DFT results

crystal, symmetry, functional, result
Cr2CsGdO8, #164, r²SCAN, Vzz(Cs) -3.27 ×10²¹ V/m²; quadrupole asymmetry parameter for cesium 0.00; Cs quadrupolar coupling magnitude 0.271 MHz; highest nuclear quadrupole resonance frequency of cesium 0.058 MHz; Vzz(Gd) -8.66 ×10²¹ V/m²; quadrupole asymmetry parameter for gadolinium 0.00
Ga3La2Ni2Zn, #65, r²SCAN, Vzz(La) 4.82 ×10²¹ V/m²; quadrupole asymmetry parameter for lanthanum 0.69; La quadrupolar coupling magnitude 24.0 MHz; highest nuclear quadrupole resonance frequency of lanthanum 4.89 MHz; Vzz(Ni) -3.55 ×10²¹ V/m²; quadrupole asymmetry parameter for nickel 0.23
Br3CsV, #194, r2SCAN+U+rVV10, Vzz(Cs) 3.02 ×10²¹ V/m²; quadrupole asymmetry parameter for cesium 0.00; Cs quadrupolar coupling magnitude 0.251 MHz; highest nuclear quadrupole resonance frequency of cesium 0.054 MHz; Vzz(V) -0.26 ×10²¹ V/m²; quadrupole asymmetry parameter for vanadium 0.02
Ni5Rh6V, #71, r²SCAN, Vzz(V) 0.56 ×10²¹ V/m²; quadrupole asymmetry parameter for vanadium 0.05; V quadrupolar coupling magnitude 0.710 MHz; highest nuclear quadrupole resonance frequency of vanadium 0.152 MHz
elpasolite Cl6Cs2NaSm, -, r2SCAN+rVV10, Vzz(Cs) 0.00 ×10²¹ V/m²; Vzz(Na) 0.00 ×10²¹ V/m²; Vzz(Sm) 0.00 ×10²¹ V/m²; Vzz(Cl) 2.41 ×10²¹ V/m²; quadrupole asymmetry parameter for chlorine 0.00; Cl quadrupolar coupling magnitude 4.77 MHz
Cu2NiO6Pa, #15, r2SCAN+U, Vzz(Cu) -10.6 ×10²¹ V/m²; quadrupole asymmetry parameter for copper 0.46; Cu quadrupolar coupling magnitude 56.2 MHz; highest nuclear quadrupole resonance frequency of copper 29.1 MHz; Vzz(Ni) -2.26 ×10²¹ V/m²; quadrupole asymmetry parameter for nickel 0.03
AgBr4RbSn, #11, r2SCAN+rVV10, Vzz(Sn) -9.82 ×10²¹ V/m²; quadrupole asymmetry parameter for tin 0.20
Ga2SnTi3, #65, r²SCAN, Vzz(Ga) -9.09 ×10²¹ V/m²; quadrupole asymmetry parameter for gallium 0.01; Ga quadrupolar coupling magnitude 37.6 MHz; highest nuclear quadrupole resonance frequency of gallium 18.8 MHz; Vzz(Sn) -16.8 ×10²¹ V/m²; quadrupole asymmetry parameter for tin 0.13
Cl5La3O4Ti, #62, r²SCAN, Vzz(Ti) 2.75 ×10²¹ V/m²; quadrupole asymmetry parameter for titanium 0.41; Ti quadrupolar coupling magnitude 16.5 MHz; highest nuclear quadrupole resonance frequency of titanium 3.47 MHz
BaSn3Te4, Cmmm, r2SCAN+rVV10, Vzz(Ba) -1.44 ×10²¹ V/m²; quadrupole asymmetry parameter for barium 0.53; Ba quadrupolar coupling magnitude 8.21 MHz; highest nuclear quadrupole resonance frequency of barium 4.29 MHz
Ga2Ni2Pr3, #57, r²SCAN, Vzz(Ni) 6.39 ×10²¹ V/m²; quadrupole asymmetry parameter for nickel 0.07; Ni quadrupolar coupling magnitude 25.0 MHz; highest nuclear quadrupole resonance frequency of nickel 12.5 MHz
AlAs2LiNa2, #64, r²SCAN, Vzz(Li) 0.01 ×10²¹ V/m²; quadrupole asymmetry parameter for lithium 0.94; Li quadrupolar coupling magnitude 0.0093 MHz; highest nuclear quadrupole resonance frequency of lithium 0.0053 MHz; Vzz(Al) -0.17 ×10²¹ V/m²; quadrupole asymmetry parameter for aluminum 0.28
Cu5Pd6Zr, #65, r²SCAN, Vzz(Zr) 1.38 ×10²¹ V/m²; quadrupole asymmetry parameter for zirconium 0.40; Zr quadrupolar coupling magnitude 5.89 MHz; highest nuclear quadrupole resonance frequency of zirconium 1.72 MHz
MnRh4Zn2Zr, #123, r²SCAN, Vzz(Zr) -0.16 ×10²¹ V/m²; quadrupole asymmetry parameter for zirconium 0.04; Zr quadrupolar coupling magnitude 0.688 MHz; highest nuclear quadrupole resonance frequency of zirconium 0.206 MHz; Vzz(Mn) -0.49 ×10²¹ V/m²; quadrupole asymmetry parameter for manganese 0.88
HgPtO2, R-3m, r²SCAN, Vzz(O) -7.34 ×10²¹ V/m²; quadrupole asymmetry parameter for oxygen 0.00; O quadrupolar coupling magnitude 4.54 MHz; highest nuclear quadrupole resonance frequency of oxygen 1.36 MHz
vacancy-ordered double perovskite Cs2I6Pd, -, r2SCAN+rVV10, Vzz(Cs) 0.00 ×10²¹ V/m²; Vzz(Pd) 0.00 ×10²¹ V/m²; Vzz(I) 78.8 ×10²¹ V/m²; quadrupole asymmetry parameter for iodine 0.00; I quadrupolar coupling magnitude 1312 MHz; highest nuclear quadrupole resonance frequency of iodine 394 MHz
BiCaCl6Na, #163, r2SCAN+rVV10, Vzz(Na) 0.109 ×10²¹ V/m²; quadrupole asymmetry parameter for sodium 0.00; Na quadrupolar coupling magnitude 0.274 MHz; highest nuclear quadrupole resonance frequency of sodium 0.137 MHz; Vzz(Ca) 0.62 ×10²¹ V/m²; quadrupole asymmetry parameter for calcium 0.00
Mn3O24P6Sb2V, #146, r2SCAN+U, Vzz(V) -11.4 ×10²¹ V/m²; quadrupole asymmetry parameter for vanadium 0.00; V quadrupolar coupling magnitude 14.3 MHz; highest nuclear quadrupole resonance frequency of vanadium 3.06 MHz
Ba2NbO6Ru, #225, r²SCAN, Vzz(Ba) 0.00 ×10²¹ V/m²; Vzz(Ru) 0.00 ×10²¹ V/m²; Vzz(Nb) 0.00 ×10²¹ V/m²; Vzz(O) 5.64 ×10²¹ V/m²; quadrupole asymmetry parameter for oxygen 0.00; O quadrupolar coupling magnitude 3.49 MHz
MgPY2, #166, r2SCAN+rVV10, Vzz(P) 1.05 ×10²¹ V/m²; quadrupole asymmetry parameter for phosphorus 0.00
La2Cu3AuSn4, P-4m2, r²SCAN, Vzz(La) 2.98 ×10²¹ V/m²; quadrupole asymmetry parameter for lanthanum 0.06; La quadrupolar coupling magnitude 14.9 MHz; highest nuclear quadrupole resonance frequency of lanthanum 3.18 MHz
F9Li2PdRb3, #164, r²SCAN, Vzz(Li) 0.28 ×10²¹ V/m²; quadrupole asymmetry parameter for lithium 0.00; Li quadrupolar coupling magnitude 0.267 MHz; highest nuclear quadrupole resonance frequency of lithium 0.133 MHz
Ba2(PO4)Br, P21/c, r²SCAN, Vzz(P) -1.09 ×10²¹ V/m²; quadrupole asymmetry parameter for phosphorus 0.35; Vzz(Br) 3.32 ×10²¹ V/m²; quadrupole asymmetry parameter for bromine 0.37; Br quadrupolar coupling magnitude 24.8 MHz; highest nuclear quadrupole resonance frequency of bromine 12.7 MHz
Y2Ir4CuGe3, P-4m2, r²SCAN, Vzz(Y) 2.27 ×10²¹ V/m²; quadrupole asymmetry parameter for yttrium 0.06; Vzz(Cu) -1.54 ×10²¹ V/m²; quadrupole asymmetry parameter for copper 0.00; Cu quadrupolar coupling magnitude 8.20 MHz; highest nuclear quadrupole resonance frequency of copper 4.10 MHz
Ag3GaZn, #12, r²SCAN, Vzz(Zn) 4.33 ×10²¹ V/m²; quadrupole asymmetry parameter for zinc 0.10; Zn quadrupolar coupling magnitude 12.8 MHz; highest nuclear quadrupole resonance frequency of zinc 3.82 MHz; Vzz(Ga) 6.72 ×10²¹ V/m²; quadrupole asymmetry parameter for gallium 0.65
Ag2CuMg8, #12, r²SCAN, Vzz(Cu) 1.65 ×10²¹ V/m²; quadrupole asymmetry parameter for copper 0.53; Cu quadrupolar coupling magnitude 8.76 MHz; highest nuclear quadrupole resonance frequency of copper 4.58 MHz; Vzz(Ag) 2.65 ×10²¹ V/m²; quadrupole asymmetry parameter for silver 0.69
Cd2O5U, #15, r²SCAN, Vzz(Cd) 8.24 ×10²¹ V/m²; quadrupole asymmetry parameter for cadmium 0.23; Vzz(U) 28.4 ×10²¹ V/m²; quadrupole asymmetry parameter for uranium 0.62
K2PbTe4U, #10, r2SCAN+rVV10, Vzz(Pb) 4.33 ×10²¹ V/m²; quadrupole asymmetry parameter for lead 0.44
AgMnPd2, #139, r²SCAN, Vzz(Mn) -1.40 ×10²¹ V/m²; quadrupole asymmetry parameter for manganese 0.00; Mn quadrupolar coupling magnitude 11.1 MHz; highest nuclear quadrupole resonance frequency of manganese 3.34 MHz; Vzz(Pd) 4.94 ×10²¹ V/m²; quadrupole asymmetry parameter for palladium 0.00
GeLaZn2, #123, r²SCAN, Vzz(La) 7.58 ×10²¹ V/m²; quadrupole asymmetry parameter for lanthanum 0.00; La quadrupolar coupling magnitude 37.7 MHz; highest nuclear quadrupole resonance frequency of lanthanum 8.09 MHz; Vzz(Zn) 1.29 ×10²¹ V/m²; quadrupole asymmetry parameter for zinc 0.48
Co4Ge6Y, #121, r²SCAN, Vzz(Y) 9.99 ×10²¹ V/m²; quadrupole asymmetry parameter for yttrium 0.00; Vzz(Co) -3.42 ×10²¹ V/m²; quadrupole asymmetry parameter for cobalt 0.13; Co quadrupolar coupling magnitude 34.7 MHz; highest nuclear quadrupole resonance frequency of cobalt 7.42 MHz
Ni3Cu2Ge, Cmmm, r²SCAN, Vzz(Cu) -1.78 ×10²¹ V/m²; quadrupole asymmetry parameter for copper 0.29; Cu quadrupolar coupling magnitude 9.49 MHz; highest nuclear quadrupole resonance frequency of copper 4.81 MHz; Vzz(Ge) 2.42 ×10²¹ V/m²; quadrupole asymmetry parameter for germanium 0.99